Computed values

- YAgS2 (C2/m): DFT (PBEsol) (remark: doubtful) electron effective mass 0.81 electron masses
- SrTiP2O8 (P-3, #147): DFT (PBEsol) (remark: doubtful) electron effective mass 2.22 electron masses
- tetragonal Nb$_2$FePtSn$_2$ (I$\bar{4}$2d, #122): DFT (PBEsol) (remark: doubtful) electron effective mass 0.26 electron masses
- YScCO (P63mc): DFT (r2SCAN) electron effective mass 0.82 electron masses
- orthorhombic K$_2$SnBrI$_3$ (Immm, #71): DFT (r2SCAN) electron effective mass 0.14 electron masses
- rhombohedral InAl$_4$Sb$_3$As$_2$ (R3m, #160): hybrid DFT (HSE06) electron effective mass 0.13 electron masses
- Pb3S2Se (C2/c): HISS+SOC (remark: doubtful) electron effective mass 0.08 electron masses
- monoclinic MgCdHgZnTe$_4$ (Pm, #6): DFT (PBEsol) electron effective mass 0.07 electron masses
- orthorhombic Ca$_4$MgS$_5$ (Immm, #71): DFT-LDA (remark: doubtful) electron effective mass 0.41 electron masses
- monoclinic Ga$_2$BNP$_2$ (Cm, #8): hybrid DFT (HSE06) electron effective mass 0.35 electron masses
- trigonal AuAgCl$_6$ (P312, #149): DFT (r2SCAN) (remark: doubtful: the gap is so narrow that the bands may be inverted) electron effective mass 1.07 electron masses
- CsH2PO3S (Cm): MS0 electron effective mass 0.44 electron masses
- orthorhombic In$_2$Al$_3$Sb$_5$ (Imm2, #44): DFT (r2SCAN) electron effective mass 0.07 electron masses
- orthorhombic Cd$_5$S$_3$Te$_2$ (Imm2, #44): DFT (PBEsol) (remark: doubtful: the gap is so narrow that the bands may be inverted) electron effective mass 0.06 electron masses
- monoclinic NaZrO$_3$ (C2/m, #12): DFT-LDA electron effective mass 1.32 electron masses
- rhombohedral In$_2$Al$_5$Sb$_7$ (R3m, #160): DFT (PBEsol) electron effective mass 0.08 electron masses